Compound & Space group & Theory & Largest local d moment surviving at long times in the paramagnet [Bohr magnetons] & Largest unscreened (instantaneous) d-shell local moment [Bohr magnetons] \\
\hline
anti-CdI2-type Ti2O & - & PBEsol+DMFT & 0.060 & 1.576 \\
La2NiO4 & Cmce & PBEsol+DMFT & 1.803 & 1.864 \\